PbCuP2O7 (P21/c, monoclinic) / DFT (r2SCAN) / energy above the hull (EAH): 0.0 meV per atom / cohesive energy per atom: 5.03 eV per atom / ρ: 5.28 g/cm³ / formation energy with SOC: -1.960 eV per atom